DFT results

Ba4PBiO in I4mm, (100) surface, 12.8 Å film by DFT-PBEsol → E_vac − E_F 2.51 eV
FeGa2Y8 in C2/m, (110) slab, 14.3 Å thick layer by DFT-r2SCAN → E_vac − E_F 3.13 eV